Simulation summary

| Formula | Case | Functional | Remark | Result |
|---|---|---|---|---|
| bare W(110) surface | methoxo(methyl)bis(methylcyclopentadienyl)hafnium adsorbed on a full inhibitor layer of acetylacetone (enol) (bound by Hacac → C5H7O2* + ½ H2; 2.7 per nm²), supercell area of 1.48 nm² | transition-state theory on r²SCAN+rVV10 | not checked against measurements; with estimated vibrations | Arrhenius activation energy of molecular desorption (250 °C) 0.71 eV; log10 of the prefactor of molecular desorption in s⁻¹ (250 °C) 18.8; log10 of the rate constant of molecular desorption in s⁻¹ (150 °C) 10.3; log10 of the rate constant of molecular desorption in s⁻¹ (250 °C) 11.9; log10 of the rate constant of molecular desorption in s⁻¹ (350 °C) 13.0 |
| amorphous HfO₂ surface bearing 6.7 OH groups per nm² | trimethoxy(propyl)silane adsorbed, supercell area of 1.19 nm² | transition-state theory on optB88-vdW//r²SCAN+rVV10 | not checked against measurements; one patch of a glass that a learned potential made | Arrhenius activation energy of molecular desorption (250 °C) 1.46 eV; log10 of the rate constant of molecular desorption in s⁻¹ (150 °C) 3.3; log10 of the rate constant of molecular desorption in s⁻¹ (250 °C) 6.7; log10 of the rate constant of molecular desorption in s⁻¹ (350 °C) 8.9; log10 of the rate constant of molecular desorption in s⁻¹ (450 °C) 10.5 |
| bare Ru(0001) surface | 1-hexyne adsorbed, supercell area of 1.01 nm² | transition-state theory on optB88-vdW//r²SCAN+rVV10 | not checked against measurements | Arrhenius activation energy of molecular desorption (250 °C) 3.18 eV; log10 of the rate constant of molecular desorption in s⁻¹ (150 °C) -18.8; log10 of the rate constant of molecular desorption in s⁻¹ (250 °C) -11.6; log10 of the rate constant of molecular desorption in s⁻¹ (350 °C) -6.7; log10 of the rate constant of molecular desorption in s⁻¹ (450 °C) -3.2 |
| amorphous SiO₂ surface bearing 4.1 OH groups per nm² | bis(tert-butylimido)bis(dimethylamido)molybdenum adsorbed on a full inhibitor layer of bis(dimethylamino)dimethylsilane (bound by SiMe2(NMe2)2 + H* → SiC4H12N* + C2H7N; 2.1 per nm²), less one molecule per cell,, supercell area of 1.45 nm² | transition-state theory on r²SCAN+rVV10 | not checked against measurements; one patch of a glass that a learned potential made; the reference layer relaxed to a lower form; the slab has a lower form; with estimated vibrations | Arrhenius activation energy of molecular desorption (250 °C) 0.77 eV; log10 of the prefactor of molecular desorption in s⁻¹ (250 °C) 19.7; log10 of the rate constant of molecular desorption in s⁻¹ (150 °C) 10.5; log10 of the rate constant of molecular desorption in s⁻¹ (250 °C) 12.3 |